rhombohedral Bi1 C3 (R-3m)
functional: r2SCAN+rVV10
formation energy: 0.04 eV atom⁻¹

rhombohedral K1 O3 Os1 (R-3)
functional: r2SCAN+rVV10
formation energy: -1.43 eV atom⁻¹

tetragonal Ba2 Cl2 O2 Pd1 (I4/mmm)
functional: DFT (r2SCAN)
formation energy: -2.27 eV atom⁻¹

TiCuGe (Pnma)
functional: DFT (r2SCAN)
formation energy: -0.46 eV atom⁻¹